Calculated properties

With PET-OMAD-S (machine-learned potential), we obtain for Ga4Al4As6BiSb (Pm) a cell volume per atom of 24.6 Å³ per atom.